WO₃ (Pm-3m) (shear strain of +3% between the [110] and [001] directions) was studied in DFT-r2SCAN, where its energy relative to the unstrained cell equals 2.864 meV/atom and its shear stress equals 2.207 GPa.